First-principles data

Compound & Space group & Case & Method & Remark & Result \\
\hline
CdZnSeTe & P3m1 & (11$\bar{2}$0) facet, 8.5 Å thick layer & PET-OMAD-S+D3(BJ) (machine-learned potential) & - & surface energy γ 0.38 J m⁻² \\
CsSrBr2Cl & Pm & - & HSE06 & - & calculated band gap 5.67 eV \\
HfPt2Se5Te & Cm & - & PBEsol & without LO-TO splitting & maximum zone-center phonon frequency (no LO-TO splitting) 248 1/cm \\
CdI2-type TiTe$_2$ & - & atomically thin sheet, 1-layer slab & LDA & doubtful: it includes the strain energy of another functional's geometry & ΔH$_f$ -0.67 eV atom⁻¹ \\
W$_2$MoN$_3$ & P$\bar{6}$2m & - & PBE & - & ΔH$_f$ -0.18 eV atom⁻¹ \\
SnGe$_2$N$_4$ & P2$_1$/m & - & HSE06 & - & calculated band gap 2.56 eV \\
ordered Ga$_{1.5}$Al$_{0.5}$O$_3$ & R3 & - & PBE+D3 & - & ΔH$_f$ -2.16 eV atom⁻¹ \\
InGaNAs & R3m & (11$\bar{2}$0) facet, 5.4 Å thick layer & PBEsol & - & electron affinity 4.46 eV \\
CoFe & P21/m & (010) surface, 9.9 Å film & PBEsol & - & surface energy γ 2.69 J m⁻² \\
ordered Cd$_{0.4}$Zn$_{0.6}$S & Cm & - & HSE06@PBE & - & calculated largest gap near E$_F$ 2.330 eV; calculated occupied-unoccupied gap 2.330 eV \\
SnPbGe$_2$Se$_2$S$_2$ & P1 & - & SevenNet-0 (machine-learned potential) & - & volume per atom 26.1 Å³/atom \\
MnFe & P4/mmm & - & WC & doubtful & mean density of states in a window of roughly ±0.2 eV centred on E$_F$ 1.483 states/eV per atom; ⟨v$_F$⟩ 3.224 10⁵ m/s \\